First-principles data

With r²SCAN+U, we obtain for Ba8Y4CuW3O24 (I4/mmm, No. 139) (remark: not an altermagnet) a spin polarisation of a current along its best direction of 0.00 %, a largest altermagnetic splitting of 0.00 eV and a mean altermagnetic splitting of 0.000 eV.
With a learned potential, on a structure that the potential relaxed and DFT didn't, we obtain for LaMn3B2 (P6/mmm) a volume by a learned potential, on a structure that it relaxed and DFT didn't of 12.80 Å³ per atom, a formation energy by a learned potential, on a structure that it relaxed and DFT didn't of -0.166 eV per atom and an energy above rivals by a learned potential, on a structure that it relaxed and DFT didn't of 141 meV per atom.
With DFT (PBEsol), we obtain for the Y-Fe compound YFe (Pnma, No. 62) a shear modulus of 35 GPa and a Young's modulus of 93 GPa.
With DFT (r2SCAN), we obtain for Au2IrO3 (P6/mmm) an energy of formation of -0.19 eV per atom.
Calculations on Na3AcOs2Si2O12 (Pn-3, No. 201) with hybrid DFT (HSE06) yield an energy of formation of -1.96 eV per atom.
With DFT (r2SCAN), we obtain for the Ni-Pd compound Ni3Pd (P6_3/mmc, No. 194) a shear modulus of 70 GPa and a Young's modulus of 189 GPa.
Calculations on Cu3NiO5 (P-1) with r²SCAN+U yield a volume of 10.6 Å³ per atom.
With DFT (r2SCAN), we obtain for LiSi2N3 (Cc, No. 9) a bulk modulus of 178 GPa.
With r²SCAN+rVV10, we obtain for the scandium niobium fluoride ScNbF7 (Fmmm, No. 69) a density of 3.77 g/cm³, an energy above competing phases of 0 meV/atom and a cohesive energy of 5.63 eV/atom.
Calculations on GeTeS (I-42d, No. 122) with r²SCAN+rVV10 yield an energy of formation of -0.16 eV per atom.
Calculations on the (010) face of sodium cobalt aluminum oxide Na2CoAlO4 (Pc, No. 7) with DFT (r2SCAN) yield an ionization potential of 4.77 eV.
Calculations on MgPdBi2 (I4/mmm) with r²SCAN+rVV10 yield a volume of 23.9 Å³ per atom.